When a-Ti0.50Si0.50/Si contact sample #8 with Si-site P in the film (site #2, neighbors 2 × Ti, 4 × Si) is calculated with a tunnelling model on HSE06 + spin-orbit coupling, the log10 of the contact resistivity in Ω cm² is -9.11.
When the Rh Σ9(221) GB with interstitial O at site 1 is calculated with r2SCAN meta-GGA, the segregation energy per defect is -1.08 eV and the excess volume is 0.466 Å.
When the amorphous Ti0.50(Si,Ge)0.50 contact to Si0.5Ge0.5 with P replacing Ge in the film (wide sample 4, site 6, neighbouring atoms 5 Ti, 1 Ge and 1 Si) is calculated with r²SCAN (VASP, relaxed, k points: 3), the segregation energy from the bulk is -1.15 eV, the shift of the electron barrier is 0.007 eV and the volume added by the dopant is -0.226 Å³.
When Sb_Si at the a-Ti0.50Si0.50/Si contact (sample 7, plane 1, site 3, neighbours: 4 Ti, 2 Si) is calculated with r2SCAN meta-GGA, the volume added by the dopant is 12.2 Å³, the energy left once the dopant is taken out is 0.013 eV and the volume change left once the dopant is taken out, in size is 2.3 Å³.
We ran r²SCAN (VASP, on a learned potential's structure, mesh: 2) on O-to-O hopping of nitrogen across Si⁴⁺ in glassy SiO2 (model A, around site 79, ∠SiOSi = 137° and 138°) and found that its energy change in the hop is -0.120 eV.
When atomic oxygen on a -3% strained V(110) surface is calculated with the mean of r²SCAN and BEEF-vdW, the O adsorption energy at 1/4 ML is -5.04 eV, the O adsorption energy from 1/4 to 1/2 ML is -4.29 eV, the O adsorption energy from 1/2 to 1 ML is -3.18 eV, the change in work function at 1/4 ML is -0.25 eV, the upright O vibration at 1/4 ML is 510 cm⁻¹ and the energy of swapping the top two layers under oxygen is 0.00 eV/atom.
When O on a monolayer Ti skin over a V interlayer on Ti(0001) is calculated with the mean of r²SCAN and BEEF-vdW, the O adsorption energy at 1/4 ML is -6.21 eV, the O adsorption energy from 1/4 to 1/2 ML is -5.70 eV and the energy of swapping the top two layers under oxygen is 0.38 eV/atom.
We ran r²SCAN (VASP, unrelaxed, cutoff ev: 450, datasets: semicore) on the Al-for-Si substitution in layer 1 of wide a-Ti0.50Si0.50/Si interface sample 9 (site 5, NN: 2 Ti + 3 Si) and found that its segregation energy from the bulk is -1.05 eV and its shift of the electron barrier is 0.071 eV.
We ran kinetic Monte Carlo on BEEF-vdW (VASP, hop ceiling: 0.03) on O-covered Co(0001) prepared by dosing 30 L of O2 at 200 K and found that its oxygen coverage is 0.37 ML.
We ran HSE06 + spin-orbit coupling on the Al-doped a-Ti0.50(Si,Ge)0.50/Si0.5Ge0.5 contact (sample 10, dopant on Ge site 3 in plane 3, with 2 Ge and 2 Si neighbors) and found that its segregation energy from the bulk is -0.57 eV and its shift of the electron barrier is 0.350 eV.
We ran CCSD(T) at the basis limit on a single molecule of F3Si-OCF3 and found that its Si-O bond energy is 5.975 eV, its reaction energy with an F atom is -1.207 eV and its reaction energy with a CF radical is -2.459 eV.
We ran HSE06 + spin-orbit coupling on the S-on-Si defect in atomic layer 2 (site 2, next to 4 Si atoms) of the Si/amorphous Ni0.50Si0.50 junction, sample 4 and found that its segregation energy from the bulk is -1.80 eV and its shift of the electron barrier is -0.645 eV.